We ran hybrid DFT (HSE06) on a Si dangling bond (three O back bonds) near the SiO2/Si(001) interface (model 4) (at a depth of 3.8 Å in amorphous SiO2 from interface 1) (remark: one site in one model; one charge is only metastable; this method missed its lab check) and found that its unrelaxed charge transition level (-1 → 0, initial-state geometry) with respect to the valence band top of Si is 0.76 eV, its Franck-Condon relaxation energy in charge state 0 after the vertical transition from -1 is 1.33 eV and its total mass-weighted displacement, 0/-1 is 2.5 amu^½ Å.
When tetragonal (P42/nmc) ZrO2 co-doped with Al on 3.12% and Y on 3.12% of the cation sites, with compensating vacancies on 1.56% of the O sites (0 GPa, Zr30AlYO63 quasirandom supercell, single configuration) is calculated with hybrid DFT (HSE06) (remark: not checked against measurements), the calculated VBM–CBM gap (counting any defect levels) is 5.58 eV.
When the reaction O-H* + RuO4 → O-RuO3(OH)* on model native oxide of Cu: Cu2O(100), bridging OH coverage 5.6 per nm² (slab cell with a surface area of 1.43 nm²) is calculated with r2SCAN+rVV10 (remark: a structure isn't fully relaxed), the d_TS(H–O) of the bond formed in the reaction is 0.97 Å, the d_TS(Ru–O) of the bond formed in the reaction is 2.76 Å, the d_TS(O–H) of the bond cleaved in the reaction is 2.43 Å, the lower bound on the saddle-point imaginary frequency is 155 cm^-1 and the zero-point vibrational energy (ZPVE) correction to the transition-state energy vs separated reactants is -0.03 eV.
We ran HSE06-D3(BJ)//r2SCAN+rVV10 on the reaction O-H* + AlCl3 → O-AlCl2* + HCl (first ligand exchange) on hydroxyl-covered α-Al2O3(0001) surface bearing 15.3 bridging OH groups nm⁻² (lateral cell area of 1.37 nm²) (remark: not checked against measurements) and found that its E_ads before reaction (negative = bound) is -3.19 eV, its E_rxn (separated products vs. separated reactants) is -1.80 eV, its reaction energy at the most stable site found, from separated reactants to separated products is -2.03 eV, its reaction energy from separated reactants to adsorbed products, before desorption is -2.39 eV and its energy needed to release the adsorbed product into the gas phase is 0.59 eV.
When a C atom (bonded to 1 H at 1.08 Å and 3 Si at 1.86 to 1.88 Å; bonded to the added H; 3.9 Å into the 4H-SiC from the interface at the Si face (0001) of 4H-SiC) (the higher in binding energy of 2 such) at a Si vacancy with added 4 H (charge 0; 3.2 Å into the 4H-SiC from the interface at the Si face (0001) of 4H-SiC) in a stack of 4H-SiC/SiO2 heterostructure formed on the polar faces is calculated with HSE06 ΔSCF (remark: atoms' shifts narrowly missed their lab check; one small model of the interface), the C 1s BE shift vs. the same atom without the defect is 0.04 eV.
When a surface W atom (bonded to 10 W, and to 3 C of the adsorbate; 0.1 Å above the adsorbate-free surface's top heavy atom) beside intact adsorbed aniline on clean W(110) (surface concentration Γ = 0.88 nm⁻²) is calculated with RPBE ΔSCF on r2SCAN+rVV10 geometries (remark: its lab check passed, but had no case like this), the Fermi-referenced W 4f7/2 XPS binding energy calibrated to a single measured peak is 31.21 eV and the W 4f7/2 core-level shift with respect to the substrate line is -0.18 eV.
We ran RPBE + a wind-force scattering model on the exchange of a solute Ir atom with a neighboring Nb vacancy in niobium (space group Im-3m, no. 229) (migration path of 2.86 Å, initial-to-final site vector (0.5, 0.5, 0.5) in crystal coordinates) (remark: the same calculation in r2SCAN missed its lab check; its sign is often wrong in transition metals) and found that its wind effective charge–resistivity product K for current along the hop direction (negative if the atom is pushed with the electrons) is 79 micro-ohm cm.
When a platinum interstitial defect (Pt(i)) in diamond (carbon) is calculated with DFT (r2SCAN), the net atomic charge of Pt from Bader analysis, defect charge state +2 is 0.69 e, the net atomic charge of Pt from Bader analysis, defect charge state +1 is 0.63 e, the net atomic charge of Pt from Bader analysis, defect charge state 0 is 0.55 e and the net atomic charge of Pt from Bader analysis, defect charge state -1 is 0.61 e.
When the transition state in the aqueous cleavage of the Si-H bond of SiH(SiH3)2-H (a cluster model of silicon) by HF with H3O⁺ (3 further explicit waters, etchant at 1 mol/L, its parts already together, direct path with no adduct; at this point: Si-F forms, Si-H breaks and 3 H transfers) is calculated with B3LYP-D4/C-PCM, the Si–H distance to the leaving group is 1.723 Å, the abs(ν_imag) is 866 cm^-1, the length of the forming Si–F bond is 1.812 Å and the ∠(incoming group···central atom–leaving group) is 179 °.
We ran DD-r2SCAN on beryllium incorporated on the hafnium sublattice (Be(Hf)) in monoclinic hafnia (total spin moment of 0 μB in the 0 charge state and 1 μB in the -1 charge state, with a metastable structure in the -1 charge state) (remark: it has rearranged away from the named sites; the same atoms are lower as another defect; one charge is never the lowest (negative U); the carrier changes its orbital on the way; one vibration describes it poorly; from an extrapolated curve; such barriers missed their lab check, and real ones can be far lower) and found that its classical thermal barrier for electron capture from the 1D configuration-coordinate model, starting charge state 0 is 0.00 eV and its nonradiative electron capture barrier in the Marcus approximation, charge state 0 before capture is 0.04 eV.
When a free-standing 0.83 nm diameter [001] nanowire of CuAl2 (space group I4/mcm) (18 atoms per repeat, as Al12Cu6, 300 K, current along the wire) is calculated with PBEsol on rescaled r2SCAN geometries (remark: not checked against measurements), the ballistic conductance is 3.49 G₀, the ballistic conductance per unit cross-sectional area is 0.499 ×10¹⁵ S/m², the bulk-normalized ballistic conductance per area is 0.436 and the σ/σ_bulk (same constant τ) is 0.251.
When a SiI3 surface species on ScSi(010) with Sc and Si in the topmost layer (axis lengths c < a < b) is calculated with rev-vdW-DF2 (remark: this method missed its lab check; the program warned about an electronic state; some starts fell apart, so it may be short-lived), the formation energy referenced to gas-phase HI, SiH4 and H2 is -5.04 eV.
We ran scalar-relativistic ωB97M-V on an isolated pair of neutral C and V atoms (lowest electronic state found, classical scattering by the repulsive part of the potential, by centre-of-mass energy) (remark: not checked against measurements) and found that its momentum-transfer cross section at 100 eV is 1.85 Å², its momentum-transfer cross section at 300 eV is 1.08 Å², its momentum-transfer cross section at 1000 eV is 0.479 Å² and its momentum-transfer cross section at 3000 eV is 0.191 Å².
When the MgI⁺ + OH dissociation channel of isolated MgI(OH)⁺ is calculated with ωB97M-V//ωB97X-D3(BJ) (remark: not checked against measurements), the energy of dissociation at 0 K is 2.55 eV.
When the reaction Hf(NEtMe)4 → Hf(NEtMe)3* + NEtMe* (Hf(NEtMe)4 = tetrakis(ethylmethylamido)hafnium) on amorphous Ta2O5 with 4.7 OH/nm² (at a gas pressure of 10 Pa, in a 1.27 nm² simulation cell) is calculated with transition-state theory on optB88-vdW//r2SCAN+rVV10 (remark: r2SCAN+rVV10 missed its lab check on sticking probabilities; crowded by its periodic images; one patch of a glass that a learned potential made; other bonds change too; the product can fall back, so it assumes a further step that takes 1 s; the slab has a lower form; with estimated vibrations), the log10 of the site-normalised net rate (s⁻¹) at 150 °C, parallel reactions not considered is -3.2, the log10 of the site-normalised net rate (s⁻¹) at 250 °C, parallel reactions not considered is -2.6, the log10 of the site-normalised net rate (s⁻¹) at 350 °C, parallel reactions not considered is -3.7 and the log10 of the site-normalised net rate (s⁻¹) at 450 °C, parallel reactions not considered is -5.7.
When an arsenic interstitial defect (As(i)) in YAl3N4 (space group Cm, no. 8) (ordered alloy) is calculated with DFT (r2SCAN) (remark: this charge state isn't settled), the d_NN(As–N) at q = +3 is 1.88 Å, the d_NN(As–N) at q = +2 is 1.95 Å, the d_NN(As–N) at q = +1 is 1.89 Å, the d_NN(As–N) at q = 0 is 1.85 Å and the d_NN(As–N) at q = -2 is 2.00 Å.